Simulation summary

Task: estimate the r²SCAN+D3(BJ) result for Zr3Se2Te4 (P-3m1).
Answer: stiffness matrix element C33 38.16 GPa, stiffness matrix element C44 12.94 GPa and Poisson's ratio (Voigt–Reuss–Hill average) 0.211

Q: What does DFT-r2SCAN give for CaMnTeSO8 (P3m1) (remark: doubtful)?
A: The m_h* (harmonic average over directions) is 3.145 m_e.

Task: estimate the PET-OMAD-S (machine-learned potential) result for Nb6C5N (P-31m).
Answer: atomic volume 10.9 A^3/atom

Q: What does DFT-PBEsol give for Ni5Sn (Cmmm)?
A: The N(E) within ~0.2 eV of E_F is 1.408 states/eV per atom.

Task: estimate the DFT (LDA) result for GaMnIr2 (P4/mmm) (spins 120° spiral).
Answer: total magnetic moment per atom 0.00 μ_B/atom

Task: estimate the DFT-r2SCAN result for Sn3Hg3S2Te4 (P4mm).
Answer: formation enthalpy -0.18 eV/atom

Q: What does AM05 give for AlTi7N2 (Fm-3m)?
A: The atomic volume is 13.8 A^3/atom.

Q: What does DFT-HSE06 give for CaHgGa6 (P4/mmm) (at 5 GPa)?
A: The N(E) within ~0.2 eV of E_F is 0.193 states/eV per atom.

Task: estimate the rVV10 result for C6H16I2N2Pd (C2/c) (under 1 GPa pressure).
Answer: average electron effective mass 1.02 m_e

Task: estimate the SevenNet-l3i5 (machine-learned potential) result for AlCdZr2 (P4/mmm).
Answer: stiffness matrix element C44 46.70 GPa, Poisson's ratio (Voigt–Reuss–Hill average) 0.344, longitudinal wave velocity of the polycrystalline aggregate 4.516 km/s, polycrystalline transverse sound velocity 2.202 km/s and Debye characteristic temperature from elastic data 269.1 K

Q: What does AK13 give for Zn3CdO4 (R-3m) (remark: doubtful)?
A: The m_h* (harmonic average over directions) is 0.896 m_e.

Q: What does DFT-HSE06 give for ZrTiCN (R3m) (under uniaxial strain of -0.8% in the [1-100] direction)?
A: The calculated band-gap energy is 0.00 eV.

Q: What does PET-OMat-S (machine-learned potential) give for AlCu2Ta (P4/mmm)?
A: The compression modulus is 151 GPa.

Task: estimate the DFT-r2SCAN result for Zn2CdHg2Se2Te3 (P1) (P1 order with 59% unlike pairs) (remark: doubtful: it includes the strain energy of another functional's geometry).
Answer: formation enthalpy -0.45 eV/atom

Task: estimate the SevenNet-l3i5 (machine-learned potential) result for GaNi9Ge2 (I4/mmm) (I4/mmm-ordered, unlike-pair fraction 67%).
Answer: compression modulus 189 GPa

Task: estimate the DFT-r2SCAN result for ZnMg3SeS2Te (C2).
Answer: m_h* (harmonic average over directions) 0.643 m_e and ΔE relative to the Pmm2 ordered structure (57% unlike pairs) -2.661 meV/atom